Calculated properties

Crystal, Space group, Theory, Result
CdCuRbF6, Imma, DFT (r2SCAN), shortest Cu–F bond length 1.87 angstrom; shortest Cd–F bond length 2.16 angstrom; shortest Rb–F bond length 2.93 angstrom
PaPb2Br8, C2/m, r2SCAN+rVV10, shortest Pb–Br bond length 2.71 angstrom; shortest Pa–Br bond length 2.80 angstrom
Au2Ag3Mg, Cmmm, DFT (r2SCAN), shortest Mg–Au bond length 2.84 angstrom; first-neighbor distance r(Ag–Ag) 2.87 angstrom; shortest Ag–Au bond length 2.88 angstrom
Y2AsP, R-3m, DFT (r2SCAN), shortest Y–P bond length 2.85 angstrom; shortest Y–As bond length 2.90 angstrom
EuNaFr2Br6, Fm-3m, r2SCAN+rVV10, shortest Eu–Br bond length 2.83 angstrom; shortest Na–Br bond length 2.85 angstrom; shortest Fr–Br bond length 4.01 angstrom
LaY2Ni3In3, Amm2, DFT (r2SCAN), shortest Ni–In bond length 2.65 angstrom; shortest La–Ni bond length 2.93 angstrom; shortest Y–Ni bond length 2.96 angstrom
ZnNaKP2O7, P21/c, DFT (r2SCAN), shortest P–O bond length 1.50 angstrom; shortest Zn–O bond length 1.93 angstrom; shortest Na–O bond length 2.28 angstrom; shortest K–O bond length 2.82 angstrom
IrRuSrSi2, I-4m2, DFT (r2SCAN), shortest Ir–Si bond length 2.38 angstrom; shortest Ru–Si bond length 2.38 angstrom; shortest Sr–Si bond length 3.30 angstrom